{"compound": "ZrTiPd2", "space_group": "P2_1/m", "method": "r2SCAN", "bulk modulus B_0 [GPa]": 145}
{"compound": "Li2B6O9F2", "space_group": "Cc", "method": "r2SCAN", "bulk modulus B_0 [GPa]": 40}
{"compound": "TaVAl", "space_group": "Imma", "method": "r2SCAN", "bulk modulus B_0 [GPa]": 171}
{"compound": "BaMg3Ir", "space_group": "Pm-3m", "method": "r2SCAN", "bulk modulus B_0 [GPa]": 49}
{"compound": "Sn5W8O22", "space_group": "P6_3/m", "method": "r2SCAN+U", "bulk modulus B_0 [GPa]": 74}
{"compound": "LaMg2PtAu", "space_group": "I4mm", "method": "r2SCAN", "bulk modulus B_0 [GPa]": 81}
{"compound": "rock-salt TiC", "space_group": "Fm-3m", "lab value": "bulk modulus 242 GPa (cubic, polycrystal, 293 K)", "method": "r2SCAN", "bulk modulus B_0 [GPa]": 264}
{"compound": "bromosodalite (Na4Al3Si3O12Br)", "method": "r2SCAN", "bulk modulus B_0 [GPa]": 60}
{"compound": "GeAsTe3", "space_group": "P2_1/m", "method": "r2SCAN+rVV10", "bulk modulus B_0 [GPa]": 34}
{"compound": "Sr2MgIr4Ga3", "space_group": "P-4m2", "method": "r2SCAN", "bulk modulus B_0 [GPa]": 114}
{"compound": "Cu4InP10", "space_group": "R3m", "method": "r2SCAN", "bulk modulus B_0 [GPa]": 68}
{"compound": "Sr2Mg2Au", "space_group": "C2/c", "method": "r2SCAN", "bulk modulus B_0 [GPa]": 29}